orthorhombic LaSc₂O₄ [Cmcm] / r2SCAN / mean Bader basin volume (La): 17.7 Å³ / mean Bader basin volume (Sc): 9.0 Å³ / mean Bader basin volume (O): 13.3 Å³
orthorhombic C₆H₅AgN₂O₂S [P2₁2₁2₁] / r2SCAN+rVV10 / mean Bader basin volume (Ag): 20.0 Å³ / mean Bader basin volume (C): 8.2 Å³ / mean Bader basin volume (O): 15.5 Å³ / mean Bader basin volume (N): 14.1 Å³ / mean Bader basin volume (H): 5.5 Å³ / mean Bader basin volume (S): 19.6 Å³
Ca2Cu4Si3P [P4mm] / r2SCAN / mean Bader basin volume (Ca): 12.7 Å³ / mean Bader basin volume (Cu): 14.3 Å³ / mean Bader basin volume (Si): 18.0 Å³ / mean Bader basin volume (P): 21.7 Å³
hexagonal strontium sulfate (SrSO₄) [P6₄22] / r2SCAN / mean Bader basin volume (Sr): 17.1 Å³ / mean Bader basin volume (S): 3.5 Å³ / mean Bader basin volume (O): 16.7 Å³
monoclinic NaOsCl₅ [C2/c] / r2SCAN+rVV10 / mean Bader basin volume (Na): 9.8 Å³ / mean Bader basin volume (Os): 13.9 Å³ / mean Bader basin volume (Cl): 29.0 Å³
triclinic MgMnF₅ [P1̄] / r2SCAN+U / mean Bader basin volume (Mg): 4.7 Å³ / mean Bader basin volume (Mn): 7.7 Å³ / mean Bader basin volume (F): 14.9 Å³
tetragonal Sr₂Ag₃ZnIn₄ [P4̄m2] / r2SCAN / mean Bader basin volume (Sr): 21.1 Å³ / mean Bader basin volume (Ag): 26.6 Å³ / mean Bader basin volume (Zn): 21.4 Å³ / mean Bader basin volume (In): 26.9 Å³
rhombohedral EuAl₂As₂O₇ [R32] / r2SCAN / mean Bader basin volume (Eu): 19.9 Å³ / mean Bader basin volume (Al): 3.5 Å³ / mean Bader basin volume (As): 18.9 Å³ / mean Bader basin volume (O): 16.9 Å³
monoclinic CuScSe₂ [C2/m] / r2SCAN / mean Bader basin volume (Cu): 13.9 Å³ / mean Bader basin volume (Sc): 10.8 Å³ / mean Bader basin volume (Se): 29.2 Å³
orthorhombic K₈Bi₂Se [Immm] / r2SCAN+rVV10 / mean Bader basin volume (K): 26.2 Å³ / mean Bader basin volume (Bi): 78.2 Å³ / mean Bader basin volume (Se): 61.0 Å³
monoclinic ZrZnIn [C2/m] / r2SCAN / mean Bader basin volume (Zr): 17.4 Å³ / mean Bader basin volume (Zn): 17.9 Å³ / mean Bader basin volume (In): 23.5 Å³
K2Zn2Be3F12 [P213] / r2SCAN / mean Bader basin volume (K): 21.0 Å³ / mean Bader basin volume (Zn): 8.4 Å³ / mean Bader basin volume (Be): 1.3 Å³ / mean Bader basin volume (F): 15.1 Å³
monoclinic La₆Sb₃P₂Te [C2/m] / r2SCAN+rVV10 / mean Bader basin volume (La): 23.8 Å³ / mean Bader basin volume (Sb): 43.3 Å³ / mean Bader basin volume (P): 35.5 Å³ / mean Bader basin volume (Te): 41.3 Å³
monoclinic RhPtCu₃ [C2/m] / r2SCAN / mean Bader basin volume (Rh): 14.6 Å³ / mean Bader basin volume (Pt): 16.2 Å³ / mean Bader basin volume (Cu): 11.2 Å³
monoclinic Tl₅AsSe [P2₁/m] / r2SCAN+rVV10 / mean Bader basin volume (Tl): 31.1 Å³ / mean Bader basin volume (As): 27.4 Å³ / mean Bader basin volume (Se): 30.4 Å³
monoclinic C₉H₁₀F₆O₅ [P2₁] / r2SCAN+rVV10 / mean Bader basin volume (C): 5.8 Å³ / mean Bader basin volume (H): 5.5 Å³ / mean Bader basin volume (O): 15.1 Å³ / mean Bader basin volume (F): 14.9 Å³
KLa2TaO6 [C2/m] / r2SCAN / mean Bader basin volume (K): 18.2 Å³ / mean Bader basin volume (La): 18.6 Å³ / mean Bader basin volume (Ta): 10.7 Å³ / mean Bader basin volume (O): 15.3 Å³
AlB2-type molybdenum diboride / r2SCAN / mean Bader basin volume (Mo): 11.7 Å³ / mean Bader basin volume (B): 7.3 Å³
orthorhombic S₂O₆I₂F₂ [P2₁2₁2₁] / r2SCAN+rVV10 / mean Bader basin volume (S): 3.8 Å³ / mean Bader basin volume (I): 35.5 Å³ / mean Bader basin volume (O): 16.8 Å³ / mean Bader basin volume (F): 15.9 Å³
orthorhombic La₅Bi₄Se [Immm] / r2SCAN+rVV10 / mean Bader basin volume (La): 25.0 Å³ / mean Bader basin volume (Bi): 46.3 Å³ / mean Bader basin volume (Se): 37.3 Å³
triclinic C₁₄H₁₅N₅S₂ [P1̄] / r2SCAN+rVV10 / mean Bader basin volume (C): 9.9 Å³ / mean Bader basin volume (H): 6.2 Å³ / mean Bader basin volume (N): 14.1 Å³ / mean Bader basin volume (S): 28.4 Å³
orthorhombic Ba₅Sn₂As₆ [Pbam] / r2SCAN+rVV10 / mean Bader basin volume (Ba): 28.4 Å³ / mean Bader basin volume (Sn): 25.5 Å³ / mean Bader basin volume (As): 38.3 Å³
Hf3Au4Al2 [C2/m] / r2SCAN / mean Bader basin volume (Hf): 14.5 Å³ / mean Bader basin volume (Au): 25.2 Å³ / mean Bader basin volume (Al): 8.6 Å³
Sr2CmO4 [Pbam] / r2SCAN / mean Bader basin volume (Sr): 16.9 Å³ / mean Bader basin volume (Cm): 16.1 Å³ / mean Bader basin volume (O): 15.7 Å³
orthorhombic Mg₅RhIr₂ [Pbam] / r2SCAN / mean Bader basin volume (Mg): 5.6 Å³ / mean Bader basin volume (Rh): 28.7 Å³ / mean Bader basin volume (Ir): 34.9 Å³
monoclinic BaCaBr₄ [P2/c] / r2SCAN+rVV10 / mean Bader basin volume (Ba): 27.3 Å³ / mean Bader basin volume (Ca): 14.2 Å³ / mean Bader basin volume (Br): 40.9 Å³
orthorhombic CsRbCdH₄ [Cmcm] / r2SCAN / mean Bader basin volume (Cs): 41.5 Å³ / mean Bader basin volume (Rb): 32.3 Å³ / mean Bader basin volume (Cd): 27.2 Å³ / mean Bader basin volume (H): 15.8 Å³
BaSi6N8 [Imm2] / r2SCAN / mean Bader basin volume (Ba): 24.1 Å³ / mean Bader basin volume (Si): 4.5 Å³ / mean Bader basin volume (N): 16.1 Å³
hexagonal SrCu₃Ag₂ [P6/mmm] / r2SCAN / mean Bader basin volume (Sr): 18.4 Å³ / mean Bader basin volume (Cu): 16.9 Å³ / mean Bader basin volume (Ag): 19.7 Å³
La4IrIn [C2/c] / r2SCAN / mean Bader basin volume (La): 29.8 Å³ / mean Bader basin volume (Ir): 28.1 Å³ / mean Bader basin volume (In): 42.2 Å³
tetragonal YNi₄Zn₂ [I4/mmm] / r2SCAN / mean Bader basin volume (Y): 13.8 Å³ / mean Bader basin volume (Ni): 13.8 Å³ / mean Bader basin volume (Zn): 12.5 Å³
orthorhombic LaYPtCu [Amm2] / r2SCAN / mean Bader basin volume (La): 23.2 Å³ / mean Bader basin volume (Y): 17.0 Å³ / mean Bader basin volume (Pt): 30.8 Å³ / mean Bader basin volume (Cu): 23.0 Å³